Compound, Space group, Case, Functional, Result
Mo4SSe3Te4, Cm, P = 4 GPa, r2SCAN+rVV10, lattice constant a 26.76 angstrom; unit-cell edge length b 3.361 angstrom; unit-cell edge length c 5.813 angstrom; crystal density 7.569 g/cm3; mean nearest-neighbour (NN) spacing 2.548 angstrom; shortest center-to-vertex distance in the S coordination polyhedron 2.393 angstrom
Pd2LaCaAs2, P-3m1, at the lattice parameters of BaLaPd2As2, MS-PBEl, mean density of states in a window of roughly ±0.2 eV centred on E_F 0.234 states/eV per atom